DFT results

TiMnFe2Ir2Al2 [No. 82] by PET-OMat-S (machine-learned potential) → energy of formation -0.6 eV per atom
NpCuAsO [P4/nmm] by r²SCAN → net moment 0.8 μB per atom
NiAg2Cu5 [No. 47] by PET-OMat-S (machine-learned potential) → volume 13 Å³ per atom
Pb2SnTiO6 [No. 225], under biaxial strain of +0.75% in the (001) plane by PBEsol → mean electron mass 0.27 electron masses